Calculated properties

Within PBEsol, Cd2SeS (P-4m2) is found to have a volume of 26.5 Å³ per atom.
Cs3RbAuI2Cl (Pm) was studied in PBEsol, where its volume equals 47.4 Å³ per atom.
Within PET-MAD-S 1.6 (machine-learned potential), Ag4Cu3AuSb4 (I-42m) is found to have a volume of 19.5 Å³ per atom.
ZrPtGeSi (Pmn21) was studied in r2SCAN, where its volume equals 17.2 Å³ per atom.
Ti2ZnNi3Al2 (P-4m2) was studied in HSE06, where its volume equals 13.0 Å³ per atom.
W8Hg (I4/mmm) was studied in SG4, where its volume equals 16.2 Å³ per atom.
Be2SnZn2Te5 (Imm2) was studied in r2SCAN, where its volume equals 28.3 Å³ per atom.
Within HSE06, Hf2InN (P63/mmc) (under biaxial strain of +3% in the (11-20) plane) is found to have a volume of 17.5 Å³ per atom.